Calculated properties

formula; symmetry; system; theory; remark; result
tetragonal ordered Mg0.5Zn0.5Se; No. 115; P on the Se site, ordered phase of the alloy; r2SCAN+rVV10; -; "nearest-neighbour P–Se distance, charge state +2 2.30 angstrom; phosphorus displacement from the lattice site in the +2 charge state 1.19 angstrom"
reaction Rh(MeCp)(chd)* → Rh(cyclo[CH2CHCHCHCHCH])(MeCp)* + H* on Rh(100); -; chd: 1,3-cyclohexadiene; optB88-vdW//rev-vdW-DF2; "this method puts whole depositions too far uphill; an adsorbed state has a lower form, perhaps behind a barrier; a bond is so stretched that an adsorbate may be little more than its pieces"; reaction energy relative to isolated adsorbed species, without coadsorbate interactions -2.95 eV
saddle point for the gas-phase WO(CH3)2F2 + Al(CH3)3 → WO(CH3)3F + Al(CH3)2F ligand-exchange reaction; -; reaction step 2 of 2 on the singlet potential energy surface; ωB97X-D3(BJ); -; "d(Al–F) for the bond formed by the reaction 1.71 angstrom; Mayer bond order of the Al–F bond formed in the reaction 0.84"
formation of C5H5* and SiI* from cyclo[CH(SiI)CHCHCHCH]* on silicon-terminated HfSi(210) (axis convention b < c < a); -; -; rev-vdW-DF2; the saddle has no imaginary mode on a rigid slab; "breaking Si-C bond distance at the TS 2.09 angstrom; q_Bader(ads) at the TS -0.80 e; zero-point vibrational energy correction to the forward reaction barrier -0.02 eV"
monolayer InS (GaSe type) on monolayer ZrSe2, parallel-stacked, AbC BccB; -; site order bottom to top, uppercase = anion, coherently strained layers; optB86b-vdW; not checked against measurements; "valence band edge referenced to the upper vacuum level -5.876 eV; conduction band edge E_c relative to the vacuum level on the upper side -5.317 eV"
cubic gallium phosphide; -; pair made of Mg on the Ga site and Zn on the Ga site, charge -1, spin 1/2, about Cs symmetry, nucleus: P with 4 Ga at 2.36 to 2.37 Å, 7.54 Å from the atom with the most spin; PBEsol on HSE06 geometries; probably depends on the cell's size; net spin within the atom's Voronoi cell 0.028 electrons
In-Ga-O in the amorphous phase (In:Ga at. ratio 3:1); -; O atom (bonded to 1 In and 2 Ga at 1.90 to 2.08 Å), defect-free, melt-quenched sample 7; HSE06 on r2SCAN geometries; "such values missed their lab check; a learned potential made the glass"; ¹⁷O quadrupole coupling constant (C_Q) 5.20 MHz
(101) surface of α-cristobalite SiO2 with 4.9 Q³ silanols/nm²; -; "band of the O-H stretch of weakly hydrogen-bonded OH bonded to Si (the higher in wavenumber of 2 such; 2 modes per cell) at the reacting site after the step O-H* + HfCp2Me2 → O-Hf(C5H5)2Me* + CH4, 1.6 nm² supercell"; rev-vdW-DF2; "not checked against measurements; the product may have lower forms"; per-cell infrared absorption intensity for light polarized normal to the surface 58 km/mol
gas-phase reaction of CuCl with HBr giving the oxidative-addition product CuHBrCl; -; -; r2SCAN-D4//ωB97X-D3(BJ); the same calculation in ωB97M-V missed its lab check on activation energies; activation enthalpy at 298 K relative to the separated reactants on the triplet surface 163.8 kJ mol⁻¹
In-Zn-O in the amorphous phase (In:Zn at. ratio 1:2); -; "In atom (bonded to 6 O; 2.81 Å from the defect) at interstitial H (charge -1; as H on metal; nearest metals Zn at 1.7 Å, Zn at 2.0 Å, In at 2.0 Å, In at 2.8 Å and Zn at 3.3 Å)"; r2SCAN; "not checked against measurements; a learned potential made the glass; it may ionize in a larger cell; usually not the lowest form at this charge; without the cell's charged background, about 0.2 eV higher per unit of positive charge; with the core hole its sign may differ"; "In 1s binding energy shift without final-state effects, relative to the In average in the defect-free film -0.19 eV; initial-state contribution to the In 1s binding energy shift, referenced to the same atom with no defect present -0.06 eV"
α-Al2O3(0001) bearing 15.3 bridging OH per nm² (hydroxylated); -; "reaction O-H* + (O)2SiH(NMe2)* → (O)3SiH* + HNMe2 (later ligand exchange; following O-H* + SiH(NMe2)3 → O-SiH(NMe2)2* + HNMe2 and then O-H* + O-SiH(NMe2)2* → (O)2SiH(NMe2)* + HNMe2; the grafted Si is bonded to two O of the surface), 1.37 nm² surface cell"; RPBE//r2SCAN+rVV10; not checked against measurements; energy of reaction including desorption of the gaseous product -0.36 eV
low-density a-InGaZnO4 model with ρ = 5.53 g·cm⁻³; -; O atom (neighbours Ga at 1.85 Å (which has 5 O), Ga at 1.87 Å (4 O), In at 2.19 Å (5 O)), no defects, quench #5, broadening = 1 eV, energy calibrated to expt. ZnO peak; LAK with a full core hole on r2SCAN geometries; "not checked against measurements; a learned potential made the glass"; "O K-edge XAS peak cross-section (1st of 4 peaks) 0.92 Mb; O K-edge XANES peak height (absolute cross section, 2nd of 4 peaks) 1.02 Mb; O K-edge XANES intensity at the top of peak 3 of 4 (as a cross section) 0.58 Mb; photoabsorption cross-section σ at O K-edge peak 4 of 4 0.47 Mb"
otherwise H-passivated Si(001)-(2×1) surface; -; "band of the Si-Cl stretch of Cl bonded to Si (one mode per cell) at the reacting site before the step Cl* + H* → HCl(g) (with both atoms from the first of two neighbouring top atoms that aren't dimerised (SiH-Cl and GeH-H); each site atom also has an outer H), 2.4 nm² supercell"; PBEsol; not checked against measurements; per-cell infrared absorption intensity for light polarized normal to the surface 21 km/mol
hydroxylated monoclinic ZrO2(-111), with 4.5 bridging OH per nm²; -; "surface Zr atom (bonded to 6 O and H; 1.8 Å below the adsorbate-free surface's top heavy atom) beside intact adsorbed SiH2(NHtBu)2, coverage 0.75 per nm²"; r2SCAN ΔSCF on r2SCAN+rVV10 geometries; "its lab check passed, but had no case like this; a bond of the surface opens; less sure for a transition metal in a compound"; "XPS chemical shift of Zr 3d5/2 from the substrate component 0.05 eV; Zr 3d5/2 XPS shift due to initial-state effects, measured from the substrate's own peak 0.04 eV; final-state contribution to the Zr 3d5/2 core-level shift relative to the substrate peak 0.01 eV"
gas-phase ion-pair formation e⁻ + Ni(OH)(iPr-amd) → Ni(OH)⁻ + iPr-amd⁺ (rearranged) + e⁻; -; iPr-amd: N,N'-diisopropylacetamidinato; B2GP-PLYP-D3(BJ)//ωB97X-D3(BJ); "not checked against measurements; a ground state's spin is unsure"; 0 K thermochemical limit for the reaction 8.52 eV
ferroelectric o-phase (Pca21) Hf0.5Zr0.5O2 (001) layer between two grounded Mo (110) contacts; -; 8 cation planes thick, ordered alloy, bcc Mo strained to fit the film, abrupt single-domain model, polarization counted from cubic fluorite, with Ti in place of the metal of the electrode's first plane at its top interface, at the top electrode; r2SCAN+rVV10; "this method missed its lab check; a band edge is near the Fermi level in r2SCAN+rVV10, so carriers may spill into the film; includes any change in the interface's bonding"; effective interfacial screening length 0.066 angstrom
S monomer on bare NiAl(110); -; -; r2SCAN+rVV10; -; "shortest distance to an Ni atom at the most stable adsorption site 2.24 angstrom; height h at the preferred adsorption site, above the top atom of the clean surface 1.40 angstrom; atoms-in-molecules (AIM) charge at the lowest-energy site -1.16 e; adatom spin moment magnitude (Hirshfeld) at the preferred adsorption site 0.00 Bohr magnetons"
(0001) surface of β-Si3N4 terminated by NH2 (6.0 nm⁻²) and NH (6.0 nm⁻²); -; "etch step (*N)SiF3 + SF4(g) → *N(SF3) + SiF4(g) (SF4 breaking the last Si-N back bond; once the site has reacted with 2 HF; the site also has a dative bond), 1.50 nm² supercell"; rev-vdW-DF2//r2SCAN+rVV10; "not checked against measurements; other bonds change too; the reference surface relaxed to a lower form"; "reaction energy from separated reactants to separated products 0.44 eV; reaction energy from separated reactants to adsorbed products 0.20 eV"
Ga-Zn-O in the amorphous phase (Ga:Zn at. ratio 5:1); -; O atom (bonded to 2 Ga and 1 Zn at 1.82 to 2.06 Å), defect-free, melt-quenched sample 3; HSE06 on r2SCAN geometries; "such values missed their lab check; a learned potential made the glass"; ¹⁷O quadrupole coupling constant (C_Q) 5.73 MHz
P42/nmc tetragonal ZrO2 containing 9.38% lanthanum and 9.38% vanadium on the metal sites; -; fully relaxed Zr26La3V3O64 supercell, one special quasi-random structure; r2SCAN; "not checked against measurements; the tetragonal cell is distorted, and is tetragonal only on average"; "pseudocubic lattice parameter, shortest axis 5.149 angstrom; intermediate edge length of the pseudocubic cell 5.176 angstrom; long-axis lattice parameter of the pseudocubic cell 5.255 angstrom"
reaction HCl* → Cl* + H* on Ni-terminated δ-Ni2Si(100) (axes b < a < c) precovered with 3.8 SiCl per nm²; -; 1.05 nm² surface supercell; harmonic transition-state theory on r2SCAN+rVV10//rev-vdW-DF2; the same calculation in rev-vdW-DF2 missed its lab check on clean surfaces' barriers; "lg(k_fwd/s⁻¹) at 200 °C 12.0; lg(k_fwd/s⁻¹) at 300 °C 12.1; lg(k_fwd/s⁻¹) at 400 °C 12.1; log10 of the backward rate constant in site⁻¹ s⁻¹ at 300 °C and unit coverages 5.1"
amorphous In-Ga-Zn oxide (In:Ga:Zn = 1:2:1); -; Zn atom (bonded to 4 O at 1.89 to 2.23 Å), defect-free, quenched sample 6; r2SCAN; "such values missed their lab check; a learned potential made the glass"; "⁶⁷Zn quadrupole coupling constant (C_Q) 27.4 MHz; asymmetry parameter η of the electric field gradient tensor 0.71"
periclase (magnesium oxide); -; pair made of Na on the Mg site and Ti on the Mg site, charge 0, spin 1/2, about Cs symmetry, nucleus: Mg with 6 O at 2.08 to 2.13 Å, 2.98 Å from the atom with the most spin, mean of 2 alike; PBEsol on HSE06 geometries; the isotropic part lacks core polarization; "²⁵Mg Fermi contact term a_iso -0.97 MHz; ²⁵Mg axial hyperfine parameter b (A∥ = a + 2b) -0.18 MHz"
elementary step CHC* → C2* + H* on the Si-terminated (10-12) surface of NbSi2 at a preadsorbed Si coverage of 11.7 nm⁻²; -; 1.53 nm² surface supercell; optB88-vdW//rev-vdW-DF2; "the same calculation in rev-vdW-DF2 missed its lab check on clean surfaces' barriers; the layer has a lower arrangement that the search missed; the barrier may be too high, as the path starts above the reactants' lowest state; the surface itself rearranges; a lower path, on which other bonds change too, may exist"; ΔE_a,app (covered − clean), with gas-phase reference states 1.20 eV